DFT results

| Compound | System | Functional | Remark | C 1s core-level binding energy (CLBE, Fermi-level reference, aligned to one measured peak) [eV] |
|---|---|---|---|---|
| pristine molybdenum (110) substrate | C atom (in CH3Zn; bonded to 3 H and Zn) of reacted ZnMe2 (split into CH3Zn (on Mo) and CH3 (on Mo)), coverage 0.89 × 10¹⁴ cm⁻² | r²SCAN ΔSCF on r²SCAN+rVV10 geometries | its lab check passed, but had no case like this; other products may be lower; a charge-transfer final state, so the main line may lie higher | 282.88 |